Calculated properties

Compound & Space group & Case & Theory & Remark & Result \\
\hline
α-Al$_2$O$_3$ & - & substitutional zirconium on the aluminum site complexed with interstitial hydrogen (Zr$_{\mathrm{Al}}$–H$_{\mathrm{i}}$), charge -2, spin 1, about C3 symmetry, nucleus: Al with 1 H at 1.61 Å and 6 O at 1.88 to 2.15 Å, 3.4 Å from the atom with the most spin & DFT-HSE06 & - & ²⁷Al quadrupolar coupling constant -1.61 MHz; asymmetry parameter η 0.00; atomic spin population (Voronoi partitioning) -0.003 electrons; integrated s spin density inside the atomic PAW sphere -0.001 electrons; spin-up minus spin-down p occupation in the atom's PAW sphere -0.002 electrons; d-orbital spin population in the atom's PAW sphere -0.001 electrons \\
amorphous Ga-Zn-O with Ga:Zn = 1:1 & - & Ga atom (neighbours O at 1.83, 1.87, 1.88 and 2.03 Å; nearest metal Zn at 2.89 Å; 2.4 Å from the defect) at interstitial H (charge +1; as a hydroxyl; nearest metals Ga at 2.4 Å, Ga at 2.4 Å, Zn at 2.5 Å, Zn at 2.6 Å and Zn at 2.9 Å) & LAK ΔSCF on r2SCAN geometries & not checked against measurements; a learned potential made the glass; without the cell's charged background, about 0.2 eV higher per unit of positive charge & Ga 2p XPS binding energy shift vs. the mean over Ga atoms in the defect-free film 0.63 eV \\
pristine β-Ga$_2$O$_3$(010) & - & F atom (in F5W; bonded to W, and to Ga of the surface; F-W 2.28 Å, F-surface Ga 1.84 Å) of reacted WF6 (split into F5W (on Ga and O) and F (on Ga)), coverage 0.73 per nm² & PBEsol ΔSCF on r2SCAN+rVV10 geometries & not checked against measurements; the surface is metastable, as it has a lower form; other products may be lower & E$_B$(F 1s) − E$_B$(F 1s, F bonded to W in WF$_6$ gas) -2.50 eV \\
Cu$_2$O & Pn-3m, cubic & substitutional chlorine on the oxygen site complexed with interstitial hydrogen (Cl$_{\mathrm{O}}$–H$_{\mathrm{i}}$), charge 0, atom: Cl with 5 Cu at 2.19 to 2.77 Å, part of the defect & r2SCAN ΔSCF & such values missed their lab check, which had only other elements & Cl 2p core-level binding energy shift relative to substitutional Cl on the O site in charge state +1 -3.24 eV; initial-state contribution to the Cl 2p core-level shift relative to substitutional Cl on the O site in charge state +1 -3.17 eV; final-state relaxation contribution to the Cl 2p BE shift (reference: Cl on the O sublattice at charge +1) -0.07 eV \\
Rh & Fm-3m & adsorbed atomic C on the (111) surface, unreconstructed, with the B step (close-packed, with a triangular microfacet), on the vicinal (332) surface with terraces 12.3 Å wide, one C per 8.0 Å of step, with C at the step, bonded to 1 Rh of the step's edge & DFT-PBEsol & not checked against measurements; on a coarse k-mesh; may be a saddle & energy above the most favorable binding site at the step 2.36 eV \\
hydroxylated m-HfO$_2$(-111) surface (OH coverage: 2.3 nm⁻² terminal, 2.3 nm⁻² bridging) & - & band of the antisymmetric Hf-O stretch of O bonded to three Hf and Mo (mixed with the Mo-O stretch of OH bonded to Hf and Mo; the 3rd highest in wavenumber of 3 such; one mode per cell) at the reacting site after the step O-MoF5* + H2O → O-MoF4(OH)* + HF (earlier: MoF6 binds at O-H and loses F as HF), 1.3 nm² cell & rev-vdW-DF2 & other bonds also changed, which the equation doesn't show; the product may have lower forms & avg. bond length (stretching bonds) 2.273 Å \\
gas-phase conversion of GaF$_3$ to Ga(PH$_2$)F$_2$ via protonolysis by PH$_3$ with release of HF & - & - & ωB97X-D3(BJ) & - & d(Ga–P) of the new bond in the first product 2.27 Å; Mayer bond order of the new Ga-P bond in the first product 1.12; q_Ga (Hirshfeld, product 1) 0.60 e; length of the new hydrogen–fluorine bond in the second reaction product 0.93 Å; second-product Mayer bond order for the newly created H–F bond 0.97 \\
TiN(001)/a-HfO$_2$/TiN(001) stack & - & Hf atom (bonded to 1 H at 1.99 Å, 5 O at 2.07 to 2.31 Å and 1 N at 2.34 Å; bonded to the added H; 2.4 Å into the amorphous HfO2 from the electrode's outer plane) at interstitial H (1.6 Å into the amorphous HfO2 from the electrode's outer plane) in a stack & PBEsol ΔSCF on r2SCAN geometries & atoms' shifts narrowly missed their lab check; one small model of the interface; the stack has a lower, rebuilt form; includes a wider rearrangement of the stack; atoms move off their sites; a final state screened by an electron from the metal, up to 1 eV under the poorly screened one; the oxide's binding energies are probably too high & Hf 4f binding energy relative to gas-phase HfF$_4$ (solid referenced to the Fermi level, gas to the vacuum level) -8.37 eV \\
monoclinic ZrO2 & P21/c & Hf on Zr's site next to Nb on Zr's site, charge -1, spin 1, about C1 symmetry, nucleus: O with 3 Zr at 2.14 to 2.22 Å and 1 Nb at 2.27 Å, 2.27 Å from the atom with the most spin & DFT-HSE06 & - & spin-up minus spin-down p occupation in the atom's PAW sphere 0.005 electrons \\
the gas-phase ligand exchange RhCl3 + Si2H6 → RhHCl2 + SiH3SiH2Cl & - & - & transition-state theory with Eckart tunneling on PBE0-D3(BJ)//ωB97X-D3(BJ) & not checked against measurements; in ωB97M-V at 300 °C it's limited by collisions, so only an upper bound; a ground state's spin is unsure; needs a change of spin, so may be far slower; overstated, as the saddle lies below the reactants; a path in another spin may be far faster & base-10 logarithm of the bimolecular rate constant in cm³ molecule⁻¹ s⁻¹ for the triplet path at 100 °C in the high-pressure limit -9.5; base-10 logarithm of the bimolecular rate constant in cm³ molecule⁻¹ s⁻¹ for the triplet path at 200 °C in the high-pressure limit -9.4; base-10 logarithm of the bimolecular rate constant in cm³ molecule⁻¹ s⁻¹ for the triplet path at 300 °C in the high-pressure limit -9.4; base-10 logarithm of the bimolecular rate constant in cm³ molecule⁻¹ s⁻¹ for the triplet path at 400 °C in the high-pressure limit -9.4 \\
wurtzite GaN alloyed with Be and Ge at 25% and 25% of the cation sites, respectively & - & stress-free, one quasi-random Ga24Be12Ge12N48 cell & DFT-r2SCAN & not checked against measurements & a-axis length 3.085 Å; cell length c 5.026 Å \\
CO$_2$ adsorbed on monolayer WS$_2$ (freestanding) & - & coverage 0.72 per nm², intact & HSE06-D3//r2SCAN+rVV10 & not checked against measurements & adsorption energy (negative if bound) -0.23 eV \\